DFT results

Task: estimate the r2SCAN+rVV10 result for the band of the symmetric C-H stretch of CH2 bonded to C and N (the higher in wavenumber of 2 such; one mode per cell) at the reacting site after the step Hf(NEtMe)4 → Hf(NEtMe)3* + NEtMe* on p(2×2) asymmetric-dimer phase of bare Si(100) (cell area 1.2 nm²) (remark: not checked against measurements; the product may have lower forms).
Answer: out-of-plane IR intensity per cell 0.6 km/mol

Task: estimate the r2SCAN+rVV10 result for the band of the Si-N stretch of NH2 bonded to Si (mixed with the motion of the slab's own bonds; 9 modes per cell) on β-Si3N4(0001) with 6.0 NH2 and 6.0 NH per nm² (1.5 nm² cell) (remark: not checked against measurements).
Answer: out-of-plane IR intensity per cell 200 km/mol

Q: What does GGA-PBEsol give for the band of the C-C stretch of CH2 bonded to C and Si (mixed with the C-C stretch of CH3 bonded to C; one mode per cell) at the reacting site after the step O-H* + Si(nPr)(OMe)3 → O-Si(nPr)(OMe)2* + MeOH on α-cristobalite SiO2(101) surface with 4.9 single silanol groups per nm² (cell area 1.6 nm²) (remark: not checked against measurements; the product may have lower forms)?
A: The out-of-plane IR intensity per cell is 0.1 km/mol.